Formula, Symmetry, Case, Functional, Remark, ω_max(Γ) [cm⁻¹]
NiAgCu₃, Imm2, -1.5% biaxial strain in the (001) plane, PBEsol, without LO-TO splitting, 269
CuGa3Sb2Te2, P-4m2, -, PET-MAD-S 1.6 (machine-learned potential), without LO-TO splitting, 225